First-principles data

1. unsupported (110) nanosheet comprising 6 cationic layers of t-ZrO2 (P42/nmc), H2O adsorbed on both surfaces at 3 per 26 Å² each, indexed to lattice parameters 3.6, 3.6 and 5.2 Å: one-shot HSE06 on r²SCAN+rVV10 orbitals and geometries (remark: the same calculation in r2SCAN+rVV10 missed its lab check) surface energy σ (mean of both faces, relative to the crystal and free H2O at 0 K) -0.4 J m⁻², adsorption energy per H2O relative to the bare film (negative if favorable) -1.183 eV
2. slab model of the monoclinic Hf0.5Zr0.5O2 (111) surface (P21/c, free-standing, 5 cation layers), alternating Hf/Zr layers, coverage of 3 NH3 per 49 Å² surface cell on each side: PBEsol on r²SCAN+rVV10 geometries (remark: not checked against measurements) surface energy σ (mean of both faces, relative to the crystal and free NH3 at 0 K) 0.4 J m⁻², energy with respect to the bulk monoclinic (P21/c) phase and isolated NH3 at 0 K 111.1 meV per cation, adsorption energy per NH3 relative to the bare film (negative if favorable) -0.995 eV
3. unsupported (101) nanosheet comprising 5 cationic layers of t-HfO2 (P42/nmc), HF adsorbed on both surfaces at 1 per 45 Å² each, indexed to lattice parameters 3.6, 3.6 and 5.2 Å: one-shot HSE06 on r²SCAN+rVV10 orbitals and geometries (remark: not checked against measurements) surface energy σ (mean of both faces, relative to the crystal and free HF at 0 K) 0.4 J m⁻², energy with respect to the bulk monoclinic (P21/c) phase and isolated HF at 0 K 264.0 meV per cation, E(parent bulk) − E(monoclinic P21/c bulk) 155.5 meV per cation, adsorption energy per HF relative to the bare film (negative if favorable) -2.271 eV